Computed values

Cs2Cr2Te3 in P-1
functional: r²SCAN
shear modulus μ: 5 GPa
Young modulus: 12 GPa

monoclinic MoGeAs in Cm, temperature: 300
functional: Boltzmann equation in the hybrid HSE06
HSE06 lattice thermal conductivity κ_lat at 300 K, averaged over x, y and z: 21.4 W/(m K)
lattice thermal conductivity along the least conductive direction at 300 K (BTE, HSE06): 18.99 W/(m K)
max/min LTC anisotropy at 300 K (DFT-HSE06 + BTE): 1.21
mean relative phonon linewidth at 300 K (BTE, HSE06): 0.31 %
relative weight of the Wigner coherence term in κ_lat at 300 K (BTE with the HSE06 hybrid functional): 0.35 %

tetragonal ordered Sc0.5Al0.5Zr6N8 in P4/mmm
functional: r²SCAN
calculated band gap: 0.00 eV

BaGe2As2 in P42mc
functional: r²SCAN
density: 5.34 g/cm^3
energy relative to competing phases: -17 meV atom⁻¹
atomisation energy per atom: 3.73 eV per atom
lab value: density 5.37 g/cm³ (single crystal, measured density)

tetrataenite (FeNi)
functional: phonons alone in PBEsol, with the spins held in order, at 300 K
phonon-limited electrical resistivity at 300 K: 2.68 uOhm cm
electron mean free path due to electron-phonon scattering at 300 K: 47.9 nm
lab value: FeNi (Fm-3m): resistivity 45 μΩ cm (nominal composition, typical value)

tetragonal BeIn2GeN4(103) slab in I-4
functional: r²SCAN+rVV10
remark: may be polar
surface energy per unit area: 2.30 J m⁻²

TlBi2Sn2PTe4 in Cm, temperature: 300
functional: PET-OMat, anharmonic (SCPH), static frequency at 300 K, on a structure that the potential relaxed and DFT didn't
static-limit frequency of the softest q = 0 optical phonon at 300 K from SCPH with a machine-learned force field: 17 cm^-1

monoclinic cobalt nickel arsenide CoNiAs4 in P21/c
functional: r²SCAN
net magnetization: 0.00 μB/atom

monoclinic KCuMgSiS4 in Pc
functional: DD-RSH-CAM with spin-orbit coupling
calculated difference between the lowest direct and fundamental band gaps (E_dir − Eg) in DD-RSH-CAM: 0.31 eV

tetragonal iridium gallium germanide IrGaGe in P4mm
functional: GGA-PBEsol
ΔEf: -0.26 eV per atom

orthorhombic Er2HfSeS4 in Pnma
functional: r²SCAN
density: 7.32 g/cm^3
energy relative to competing phases: 24 meV atom⁻¹

CaLu3Sc4Ir8 in Pm-3m
functional: r²SCAN
net magnetization: 0.00 μB/atom

Na8PdGa in P4/nmm
functional: r²SCAN
net magnetization: 0.00 μB/atom

monoclinic LiGe2Br5(110) slab in Cm
functional: r²SCAN+rVV10
surface energy per unit area: 0.19 J m⁻²

LiCd2AlTe4 in Pmn21
functional: r²SCAN+rVV10
ΔEf: -0.67 eV per atom

RuTeSe in Pmn21
functional: r²SCAN
net magnetization: 0.00 μB/atom